[DFT-r2SCAN] orthorhombic NiCoSi (space group Pmc2₁): density = 7.65 g/cm³, energy above competing phases = 9 meV/atom, cohesive energy = 5.10 eV/atom, states at Fermi level = 0.48 per eV per atom